Computed values

intermetallic Cu4Al [P2_13], at a temperature of 300 K by r2SCAN => frequency below which heat is carried (50%) 48 cm-1, frequency below which heat is carried (90%) 121 cm-1
BaSi6N8 [Imm2], at a temperature of 600 K by r2SCAN => cubic forces at classical thermal displacements percent of harmonic 16, four phonon percent of heat carrying phonons scattering 11, tunnelling percent of conductivity 5
BiSiF7 [P21] by r2SCAN => mean phonon frequency (Bi) 108 cm-1, mean phonon frequency (Si) 559 cm-1, mean phonon frequency (F) 329 cm-1
gallium(II) oxide [P4_12_12], positive charge carriers (holes) by r²SCAN + SOC (remark: The holes are so heavy that they may hop rather than move in bands, which the calculation assumes) => Seebeck coefficient at 900 K (doping 1e+18 per cm³) 864 μV/K, Seebeck coefficient at 900 K (doping 1e+19 per cm³) 666 μV/K, Seebeck coefficient at 900 K (doping 1e+20 per cm³) 467 μV/K, Seebeck coefficient at 900 K (doping 1e+21 per cm³) 265 μV/K